Simulation summary

Formula	Functional	Remark	Thermochemical threshold energy at 0 K [eV]
gas-phase dissociative ionization e⁻ + SnMeI3 → SnI3⁺ + CH3 + 2 e⁻	CCSD(T)//ωB97X-D3(BJ)	not checked against measurements	10.29